Computed values

crystal & space group & method & work function of the most stable termination of the lowest-energy facet under the most N-rich conditions [eV] \\
\hline
HfN$_{4}$Ti$_{4}$ & I4/m & r²SCAN & 2.80 \\